Calculated properties

SrRhPtGe2 (strontium rhodium platinum germanide) [I-4m2, tetragonal] was studied in r²SCAN, where its reflectivity for light of wavelength 450 nm equals 40 %, its reflectivity for light of wavelength 550 nm equals 44 %, its reflectivity for light of wavelength 633 nm equals 49 % and its reflectivity for light of wavelength 650 nm equals 51 %. Within r²SCAN, MgTiRhIn intermetallic [P4mm, tetragonal] is found to have a reflectivity for light of wavelength 450 nm of 55 %, a reflectivity for light of wavelength 550 nm of 51 %, a reflectivity for light of wavelength 633 nm of 51 % and a reflectivity for light of wavelength 650 nm of 51 %. Y12Cu5Al intermetallic [Immm, orthorhombic] was studied in r²SCAN, where its reflectivity for light of wavelength 450 nm equals 52 %, its reflectivity for light of wavelength 550 nm equals 53 %, its reflectivity for light of wavelength 633 nm equals 60 % and its reflectivity for light of wavelength 650 nm equals 60 %. Within r²SCAN, Cu3Ag4 intermetallic [I4/mmm, tetragonal] is found to have a reflectivity for light of wavelength 450 nm of 65 %, a reflectivity for light of wavelength 550 nm of 76 %, a reflectivity for light of wavelength 633 nm of 88 % and a reflectivity for light of wavelength 650 nm of 90 %. Within r²SCAN+rVV10, Ba2GaGeAs [P2_1/m, monoclinic] is found to have a reflectivity for light of wavelength 450 nm of 37 %, a reflectivity for light of wavelength 550 nm of 38 %, a reflectivity for light of wavelength 633 nm of 38 % and a reflectivity for light of wavelength 650 nm of 37 %. Within r²SCAN, MgCu2As2 (magnesium copper arsenide) [I4/mmm, tetragonal] is found to have a reflectivity for light of wavelength 450 nm of 43 %, a reflectivity for light of wavelength 550 nm of 41 %, a reflectivity for light of wavelength 633 nm of 53 % and a reflectivity for light of wavelength 650 nm of 55 %. Within r²SCAN, ZrRhAl [Pnma] is found to have a reflectivity for light of wavelength 450 nm of 51 %, a reflectivity for light of wavelength 550 nm of 53 %, a reflectivity for light of wavelength 633 nm of 55 % and a reflectivity for light of wavelength 650 nm of 55 %. Ti4Ru3Ir intermetallic [Pmmm, orthorhombic] was studied in r²SCAN, where its reflectivity for light of wavelength 450 nm equals 62 %, its reflectivity for light of wavelength 550 nm equals 56 %, its reflectivity for light of wavelength 633 nm equals 57 % and its reflectivity for light of wavelength 650 nm equals 57 %. Within r²SCAN, Cu13Ge3MoS16 [P-43n, cubic] is found to have a reflectivity for light of wavelength 450 nm of 25 %, a reflectivity for light of wavelength 550 nm of 35 %, a reflectivity for light of wavelength 633 nm of 33 % and a reflectivity for light of wavelength 650 nm of 33 %. Within r²SCAN, RhCuIn2 intermetallic [P4/mmm, tetragonal] is found to have a reflectivity for light of wavelength 450 nm of 44 %, a reflectivity for light of wavelength 550 nm of 42 %, a reflectivity for light of wavelength 633 nm of 43 % and a reflectivity for light of wavelength 650 nm of 43 %. Hf3AlN (hafnium aluminum nitride) [Cmcm, orthorhombic] was studied in r²SCAN, where its reflectivity for light of wavelength 450 nm equals 45 %, its reflectivity for light of wavelength 550 nm equals 48 %, its reflectivity for light of wavelength 633 nm equals 49 % and its reflectivity for light of wavelength 650 nm equals 49 %. Within r²SCAN, austenite Mn2NiGa is found to have a reflectivity for light of wavelength 450 nm of 45 %, a reflectivity for light of wavelength 550 nm of 41 %, a reflectivity for light of wavelength 633 nm of 44 % and a reflectivity for light of wavelength 650 nm of 43 %. InAlSn intermetallic [F-43m, cubic] was studied in r²SCAN, where its reflectivity for light of wavelength 450 nm equals 62 %, its reflectivity for light of wavelength 550 nm equals 87 %, its reflectivity for light of wavelength 633 nm equals 89 % and its reflectivity for light of wavelength 650 nm equals 88 %. Pt2NiAl intermetallic [P4/mmm, tetragonal] was studied in r²SCAN, where its reflectivity for light of wavelength 450 nm equals 61 %, its reflectivity for light of wavelength 550 nm equals 65 %, its reflectivity for light of wavelength 633 nm equals 64 % and its reflectivity for light of wavelength 650 nm equals 63 %. BaMo6Te3S3 [P-6, hexagonal] was studied in r²SCAN+rVV10, where its reflectivity for light of wavelength 450 nm equals 43 %, its reflectivity for light of wavelength 550 nm equals 43 %, its reflectivity for light of wavelength 633 nm equals 41 % and its reflectivity for light of wavelength 650 nm equals 40 %. Within r²SCAN, Ca3Ni8In4 intermetallic [P6_3mc, hexagonal] is found to have a reflectivity for light of wavelength 450 nm of 55 %, a reflectivity for light of wavelength 550 nm of 60 %, a reflectivity for light of wavelength 633 nm of 62 % and a reflectivity for light of wavelength 650 nm of 63 %. Ir2ZnSi [Cmcm] was studied in r²SCAN, where its reflectivity for light of wavelength 450 nm equals 47 %, its reflectivity for light of wavelength 550 nm equals 49 %, its reflectivity for light of wavelength 633 nm equals 49 % and its reflectivity for light of wavelength 650 nm equals 49 %. HfTiCoRh intermetallic [F-43m, cubic] was studied in r²SCAN, where its reflectivity for light of wavelength 450 nm equals 45 %, its reflectivity for light of wavelength 550 nm equals 45 %, its reflectivity for light of wavelength 633 nm equals 49 % and its reflectivity for light of wavelength 650 nm equals 48 %. Within r²SCAN, Y6P5Br [C2/m, monoclinic] is found to have a reflectivity for light of wavelength 450 nm of 31 %, a reflectivity for light of wavelength 550 nm of 29 %, a reflectivity for light of wavelength 633 nm of 23 % and a reflectivity for light of wavelength 650 nm of 21 %. Au7Sb3 (gold antimonide) [Immm, orthorhombic] was studied in r²SCAN, where its reflectivity for light of wavelength 450 nm equals 76 %, its reflectivity for light of wavelength 550 nm equals 79 %, its reflectivity for light of wavelength 633 nm equals 80 % and its reflectivity for light of wavelength 650 nm equals 80 %. Within r²SCAN, Pd9InSn2 intermetallic [P4/mmm, tetragonal] is found to have a reflectivity for light of wavelength 450 nm of 62 %, a reflectivity for light of wavelength 550 nm of 66 %, a reflectivity for light of wavelength 633 nm of 68 % and a reflectivity for light of wavelength 650 nm of 67 %. Hf2N [P42/mnm] was studied in r²SCAN, where its reflectivity for light of wavelength 450 nm equals 40 %, its reflectivity for light of wavelength 550 nm equals 41 %, its reflectivity for light of wavelength 633 nm equals 44 % and its reflectivity for light of wavelength 650 nm equals 45 %. CuAg8 intermetallic [P-31m, trigonal] was studied in r²SCAN, where its reflectivity for light of wavelength 450 nm equals 77 %, its reflectivity for light of wavelength 550 nm equals 91 %, its reflectivity for light of wavelength 633 nm equals 97 % and its reflectivity for light of wavelength 650 nm equals 97 %. Within r²SCAN, ZnGa2Al4 intermetallic [R-3m, rhombohedral] is found to have a reflectivity for light of wavelength 450 nm of 91 %, a reflectivity for light of wavelength 550 nm of 91 %, a reflectivity for light of wavelength 633 nm of 90 % and a reflectivity for light of wavelength 650 nm of 90 %.